DFT results

Calculations on the complex formed by Ga-site Fe and Ga-site Mg (FeGa–MgGa) in wurtzite GaN (charge -1, spin 5/2, about Cs symmetry, nucleus: Fe with 4 N at 1.92 to 1.98 Å, part of the defect and with the most spin) with DD-PBE0 on HSE06 geometries (remark: transition-metal guests' couplings missed their lab check; the orbital term is left out, and may be large) yield an isotropic ⁵⁷Fe hyperfine coupling constant A_iso of -14.5 MHz and an iron-57 axial hyperfine constant (A∥ − A_iso)/2 of -0.15 MHz.